Calculated properties

DD-RSH-CAM with spin-orbit coupling predicts that the yttrium aluminum oxide Y₄Al₄O₁₁ (No. 1) has a theoretical band-gap energy of 3.43 eV.
anisotropic Eliashberg theory in r2SCAN gives Ca8Mg (I4/mmm) an anisotropic Eliashberg Tc with the r2SCAN functional (incl. SOC correction, if any) of 0.0 K.
DFT-r2SCAN predicts that pyrite-type GeN₂ (No. 205) has a largest principal value of the r2SCAN BTE lattice thermal conductivity tensor at 300 K of 77.26 W/(m·K).
DFT-r2SCAN gives the magnesium aluminum oxide Mg₃Al₁₄O₂₄ (No. 8) a first-step mass uptake from ice of 8.6 %.
DFT-r2SCAN gives a (331) slab of scandium manganese hydride Sc₂MnH₆ (No. 225) a work function Φ of 2.70 eV.
DD-r2SCANH with spin-orbit coupling predicts that Li₃Nb₃TeO₁₂ (No. 1) has a theoretical band-gap energy of 4.65 eV.
DFT-r2SCAN gives the calcium iron nitride Ca₂FeN₂ (No. 12) a μ0M of 0.00 T and a magnetic energy difference ΔE = E_other − EFM (lowest-energy other order) of -344 meV per magnetic atom.
r2SCAN, intrinsic part, bands filled at 300 K gives Hf₃AsN (No. 63) a r²SCAN intrinsic SHC for a spin current polarized along its flow direction of 83 ħ/e S/cm and a spin Hall conductivity (r2SCAN) of -625 ħ/e S/cm.
DFT-r2SCAN gives Ce3GeO8 (I-42m) a cell volume per atom of 13.1 Å3/atom.
DFT-HSE06 gives SrAlF5 (P21/c) a theoretical band-gap energy of 9.92 eV.
HSE06+D3 gives CuAu-ordered InAlAs2 (P-4m2) an E_f of -0.41 eV/atom.
Boltzmann equation in r2SCAN+U gives monoclinic BiMnO₃ (No. 15) (remark: without scattering by spins) a κ_lat anisotropy ratio (max/min) at 300 K from BTE calculations using r2SCAN with a Hubbard U correction of 1.30, a lattice thermal conductivity along the least conductive direction at 300 K (BTE, r2SCAN+U) of 2.31 W/(m·K) and a κl,avg (300 K, phonon BTE, r2SCAN+U) of 2.56 W/(m·K).
Boltzmann equation in the hybrid HSE06 gives CaTi2O4 (Cmcm) a fractional contribution of the wave-like channel to κph at T = 300 K (BTE, HSE06 force constants) of 3.95 % and a mean phonon Γ/ω (HSE06, 300 K) of 1.4 %.
DFT-r2SCAN predicts that the zirconium manganese silicide ZrMnSi (No. 62) has an incompressibility of 127 GPa.
BSE on r2SCAN gives the zinc beryllium oxide ZnBeO₂ (No. 122) an O K-edge linear dichroism of 0.63 Mb and a Bethe-Salpeter exciton binding energy Eb of the first O 1s absorption peak of -1.1 eV.
perturbation theory (r2SCAN) predicts that the copper magnesium tin telluride Cu₂MgSnTe₄ (No. 121) has a high-frequency dielectric constant ε∞ used in the AMSET calculation of 12.0.